gas-phase dissociation SiHMe(OEt)⁺ → SiH(OEt) + CH3⁺; ωB97M-V//ωB97X-D3(BJ) (remark: not checked against measurements); dissociation energy at 0 K: 5.64 eV
Na2CdSn in P63/mmc, r2SCAN structure; PBEsol + Boltzmann transport with a constant mean free path (remark: not checked against measurements; its Fermi surface is small, so slight doping could change this greatly); transverse orbital magnetoresistance Δρ/ρ (averaged over three axes, with field times mean free path at 100 T nm): 4.9 %; transverse orbital magnetoresistance Δρ/ρ (averaged over three axes, with field times mean free path at 1000 T nm): 120 %; longitudinal orbital magnetoresistance Δρ/ρ (averaged over three axes, with field times mean free path at 100 T nm): 0.22 %; longitudinal orbital magnetoresistance Δρ/ρ (averaged over three axes, with field times mean free path at 1000 T nm): 3.3 %
barium-doped ZrO₂ in the polar Pca2_1 phase, Ba on 3.12% of cation sites with compensating V_O on 1.56% of O sites, biaxially strained (0%) (001) film, one Zr₃₁BaO₆₃ special quasi-random supercell, monodomain state, direction 1 the long axis and direction 3 the polar axis, with P measured from fluorite; DFT-PBEsol (remark: not checked against measurements); piezoelectric constant d33,f of a clamped film (along its normal): -4.48 pm/V
Ir(CH3C(O)CC(CH3)O)(C2H4)2 adsorbed on Ir(111); r2SCAN+rVV10//rev-vdW-DF2 (remark: the same calculation in rev-vdW-DF2 missed its lab check; some starts fell apart, so it may be short-lived); formation energy (against Ir(s), CH4(g), H2O(g) and H2(g)): 8.68 eV
CHCHC* → CHC* + CH* on Rh(111) precovered with 4.0 N atoms/nm², slab area 1.01 × 10⁻¹⁴ cm² per cell; r2SCAN+rVV10//rev-vdW-DF2 (remark: not checked against measurements; the slab's lower magnetic state isn't used); reaction energy (each species adsorbed separately): 0.21 eV
gas-phase addition pathway from MoO₂F₂ + H₂O to MoO(OH)₂F₂; ωB97M-V//ωB97X-D3(BJ) (remark: not checked against measurements); reaction enthalpy at 298 K: -16.5 kJ/mol; Gibbs energy of reaction at 100 °C and 1 bar: 35.1 kJ/mol; Gibbs energy of reaction at 200 °C and 1 bar: 48.8 kJ/mol; Gibbs energy of reaction at 300 °C and 1 bar: 62.3 kJ/mol; Gibbs energy of reaction at 400 °C and 1 bar: 75.6 kJ/mol
O at the asymmetric 61.9° grain boundary (1 -5 5)/(-7 -1 1) (Σ17) in bcc Mo, putative ground state, 1.41 solutes/nm²; RPBE (remark: not checked against measurements; the solute changed the boundary's structure); segregation energy from its most stable site in bulk Mo (negative if bound) (mean per solute atom): -2.48 eV
gaseous TaClBr3, name: tribromochlorotantalum; r2SCAN-D4//ωB97X-D3(BJ) (remark: not checked against measurements); vertical ionization energy: 7.12 eV; adiabatic ionization energy: 6.82 eV; vertical electron affinity: 1.69 eV; adiabatic electron affinity: 1.92 eV; anion vertical detachment energy: 2.27 eV
Ni3Sn-type Rh₃Mo, r2SCAN-optimized geometry; r2SCAN+SOC; mean Fermi velocity: 4.28 ×10⁵ m/s
B3-type AlN with cation-site occupancies of 4.17% Mg and 4.17% Zr, 0 GPa, Al₄₄Mg₂Zr₂N₄₈ quasirandom supercell, single configuration; r2SCAN+rVV10; effective coordination number of Al: 4.0; mean bond length of Al: 1.895 Å; effective coordination number of Zr: 4.0; mean bond length of Zr: 2.046 Å; effective coordination number of Mg: 3.9; mean bond length of Mg: 2.035 Å
gas-phase reaction PbBr2 → PbBr + Br; a collision-limit estimate on r2SCAN-D4//PBE0-D3(BJ) (remark: not checked against measurements; spin-orbit coupling is treated only roughly); log10 of an upper bound on the high-pressure rate constant in s⁻¹ (200 °C): -15.7; log10 of an upper bound on the high-pressure rate constant in s⁻¹ (300 °C): -10.2; log10 of an upper bound on the high-pressure rate constant in s⁻¹ (400 °C): -6.4
amorphous HfO₂ film surface with an areal OH density of 6.7/nm², reaction C5H13O2Si* + H* → C3H8 + C2H6O2Si* at a full inhibitor layer of trimethoxy(propyl)silane (bound by Si(nPr)(OMe)3 + H* → SiC5H13O2* + CH4O; 2.5 per nm²), 1.19 nm² of surface per supercell; transition-state theory on optB88-vdW//r2SCAN+rVV10 (remark: r2SCAN+rVV10 missed its lab check on layers' densities and losses; one patch of a glass that a learned potential made; the loss may only thin the layer; with estimated vibrations); log10 of the net rate per site in s⁻¹, ignoring competing reactions (150 °C): -10.6; log10 of the net rate per site in s⁻¹, ignoring competing reactions (250 °C): -5.9; log10 of the net rate per site in s⁻¹, ignoring competing reactions (350 °C): -2.6; log10 of the net rate per site in s⁻¹, ignoring competing reactions (450 °C): -0.3
an O vacancy in amorphous In-Ga-Zn oxide (In:Ga:Zn = 1:1:2), mean over sites; HSE06 (relaxed in HSE06) (remark: a learned potential made the glass; not checked against measurements); lowest single-hop barrier (charge +2, the vacancy moves): 0.69 eV
InGaZnO₄ in the R3m structure with 25% La occupancy of the Zn positions (dopant density 3.1×10²¹ cm⁻³), Ga and Zn on separate crystal planes, periodically arranged neutral dopants, cell fixed to the undoped r2SCAN one, spin-orbit interaction omitted; TASK on r2SCAN geometries (remark: not checked against measurements); Fermi level above the conduction band edge (undoped host with as many electrons in rigid bands): 1.899 eV; density of states at the Fermi level (undoped host with as many electrons in rigid bands): 3.3e+21 per eV per cm³
OH adsorbed on hydroxylated wurtzite ZnO(0001), with 5.6 bridging OH per nm², adsorbed as the whole molecule, 0.92 per square nanometre; r2SCAN+rVV10 (remark: the program warned about an electronic state; a self-trapped state could be lower; the gap nearly closes, so it's sensitive to the cell and method; the slab has an unscreened polarization field; a bond of the surface opens); net Bader charge on the adsorbate: -0.70 e; vacuum level shift on adsorption: 0.12 eV; magnitude of the adsorbate's Hirshfeld spin moment: 0.00 μB
alpha-YAl₃, r2SCAN-optimized geometry; HSE06 + Boltzmann transport with a constant mean free path (remark: not checked against measurements); transverse orbital magnetoresistance Δρ/ρ (averaged over three axes, with field times mean free path at 100 T nm): 2.6 %; transverse orbital magnetoresistance Δρ/ρ (averaged over three axes, with field times mean free path at 1000 T nm): 59 %; longitudinal orbital magnetoresistance Δρ/ρ (averaged over three axes, with field times mean free path at 100 T nm): 1.4 %; longitudinal orbital magnetoresistance Δρ/ρ (averaged over three axes, with field times mean free path at 1000 T nm): 31 %
native cobalt oxide, modelled as wurtzite CoO(0001) with 5.7 bridging OH/nm², reaction Ru(tmm)(CO)3 → C7H5O3Ru* + H* (by C-H scission, and then H2O leaves to the gas; Ru(tmm)(CO)3 = tricarbonyl(trimethylenemethane)ruthenium) at a full inhibitor layer of acetylacetone (enol) (bound by Hacac + OH* → C5H7O2* + H2O; 2.8 per nm²), less one molecule per cell,, lateral cell area 1.40 nm², under 10 Pa of gas; transition-state theory on optB88-vdW//r2SCAN+rVV10 (remark: not checked against measurements; an unconfirmed saddle; other bonds change too; this method nearly closes the oxide's gap; with estimated vibrations); Arrhenius activation energy of the reaction from the adsorbed state (250 °C): 0.60 eV; log10 of the rate constant of the reaction from the adsorbed state in s⁻¹ (250 °C): 6.8; log10 of the reverse rate constant in s⁻¹ (250 °C): 11.5; log10 of the reaction probability per collision (250 °C): -5.8
Ni3Sn in P63/mmc; DFT-r2SCAN (remark: not checked against measurements); electron-phonon coupling constant λ: 0.161; transport electron-phonon coupling constant λ_tr (along a): 0.169; transport electron-phonon coupling constant λ_tr (along c): 0.169; logarithmic average phonon energy ω_log: 17.9 meV
amorphous In-Ga-Zn-O (In:Ga:Zn = 1:4:1), Ga atom (bonded to 4 O at 1.83 to 1.87 Å) (the 2nd highest in coupling of 4 such), sample 1, generated by quenching, no defect introduced; LAK on r2SCAN geometries (remark: such values missed their lab check; a learned potential made the glass); quadrupole coupling C_Q of ⁷¹Ga: 8.4 MHz
amorphous InGaZnO4 (cooled at 3 K/ps), Ga atom (neighbours O at 1.79, 1.84, 1.89 and 1.95 Å; H at 2.09 Å; nearest metal Ga at 2.90 Å; 2.09 Å from the defect) at interstitial H (charge 0; as H on metal; nearest metals Zn at 1.8 Å, Ga at 2.1 Å, Ga at 2.4 Å, Ga at 2.6 Å and Ga at 3.3 Å); LAK on r2SCAN geometries (remark: a learned potential made the glass; the structure isn't a minimum in HSE06; this form is never the stable one in HSE06); net s spin on the atom (in its PAW sphere): -0.006 electrons; net p spin on the atom (in its PAW sphere): -0.007 electrons; net d spin on the atom (in its PAW sphere): 0.005 electrons
SiCl₂OC(CH₃)(CHC(CH₃)(O))(ads) → SiClOC(CH₃)(CHC(CH₃)(O))(ads) + Cl(ads) on CoSi₂(111) (Si-terminated); harmonic transition-state theory on r2SCAN+rVV10//rev-vdW-DF2 (remark: the same calculation in rev-vdW-DF2 missed its lab check on barriers); log10 of the forward rate constant in s⁻¹ (200 °C): 9.9; log10 of the forward rate constant in s⁻¹ (300 °C): 10.4; log10 of the forward rate constant in s⁻¹ (400 °C): 10.8; log10 of the backward rate constant in s⁻¹ (300 °C, per site at unit coverages): 10.5
gas-phase dissociative ionization e⁻ + PMe2(SMe) → PMe2 + SMe⁺ + 2 e⁻; r2SCAN-D4//ωB97X-D3(BJ) (remark: not checked against measurements); thermochemical threshold energy at 0 K: 11.78 eV
cubic BAs in F4̄3m, boron vacancy defect (Vac_B), most stable geometry for each charge state; DFT-HSE06 (remark: not checked against measurements); change in formation energy at a hydrostatic volume change of -1.5% (charge -2, Fermi level at the valence band top): -31 meV; change in formation energy at a hydrostatic volume change of +1.5% (charge -2, Fermi level at the valence band top): 20 meV; change in formation energy at -2% biaxial strain in the (001) plane in the most favourable orientation (charge -2, Fermi level at the valence band top): -420 meV; change in formation energy at +2% biaxial strain in the (001) plane in the most favourable orientation (charge -2, Fermi level at the valence band top): -516 meV; change in formation energy at -1% strain under uniaxial stress along [110] in the most favourable orientation (charge -2, Fermi level at the valence band top): -243 meV; change in formation energy at +1% strain under uniaxial stress along [110] in the most favourable orientation (charge -2, Fermi level at the valence band top): -123 meV
MeSH adsorbed on bare α-MoO3(010), coverage 0.77 per nm², intact; HSE06-D3//r2SCAN+rVV10 (remark: not checked against measurements; the gap nearly closes, so it's sensitive to the cell and method); adsorption energy (negative if bound): -0.32 eV
m-Hf₀.₅Zr₀.₅O₂ (space group P21/c) with substitutional Nb at 6.25% of cation sites and N at 3.12% of anion sites, 0 GPa, Hf₁₅Zr₁₅Nb₂O₆₂N₂ quasirandom supercell, single configuration; HSE06 on r2SCAN+rVV10 geometries (remark: not checked against measurements); computed band gap (counting any defect levels): 4.48 eV
gas-phase reaction Ta(iBu)F4 → TaF4 + iBu; PBE0-D3(BJ); Ta-C distance to the leaving ligand in the reactant: 2.122 Å; total Wiberg-Mayer bond order to the leaving ligand: 0.94; relaxed force constant of the bond that breaks: 226 N/m; Bader charge on the leaving ligand in the reactant: -0.32 e; electronic dissociation energy to unrelaxed fragments: 359 kJ/mol
Mo at the coincidence boundary between Ru (0001) and trigonal α-quartz SiO₂ (0001) terminated by O, solute coverage 1 atom per 0.82 nm², 13:4 coincidence cell, 13.9° rotation, SiO₂ strained -0.9% and -0.9%; RPBE (remark: not checked against measurements; an idealized interface, with no sites tried inside the SiO2); segregation energy from a substitutional site in bulk Ru (negative if bound) (most stable site): -1.01 eV
the gas-phase reaction Ta(iPr)F4 → TaHF4 + propene; transition-state theory on ωB97M(2)//PBE0-D3(BJ) (remark: not checked against measurements); log10 of the high-pressure rate constant in s⁻¹ (200 °C): -3.1; log10 of the high-pressure rate constant in s⁻¹ (300 °C): -0.3; log10 of the high-pressure rate constant in s⁻¹ (400 °C): 1.6
the aqueous cleavage of the Si-Si bond of SiH2(OH)-Si(SiH3)2GeH3 (a cluster model of SiGe) by water, 3 further explicit waters, in pure water, direct path with no adduct; r2SCAN-D4/SMD//B3LYP-D4 (remark: this method missed its lab check); Gibbs energy barrier at 25 °C (largest rise from the reactants or any minimum reached first): 67.8 kJ/mol; log10 of the Eyring rate per bond in s⁻¹ (25 °C, in pure water): 0.9
reactant complex (RC) of the silylation TaF₅(g) + SiH₂Cl₂(g) → Ta(SiHCl₂)F₄(g) + HF(g), spin-zero state; r2SCAN-D4//ωB97X-D3(BJ) (remark: not checked against measurements); enthalpy at 298 K relative to the separated reactants: -28.5 kJ/mol
amorphous In-Ga-Zn-O (In:Ga:Zn = 1:2:1), O atom (bonded to 1 In, 2 Ga and 1 Zn at 1.87 to 2.61 Å), sample 4, generated by quenching, no defect introduced; LAK on r2SCAN geometries (remark: such values missed their lab check; a learned potential made the glass); quadrupole coupling C_Q of ¹⁷O: 3.52 MHz
SiMe(NMe2)3 adsorbed on hydroxylated α-Al2O3(0001), with 15.3 bridging OH per nm², adsorbed as the whole molecule, 0.73 per square nanometre; HSE06-D3//r2SCAN+rVV10 (remark: not checked against measurements); adsorption energy (negative if bound): -0.88 eV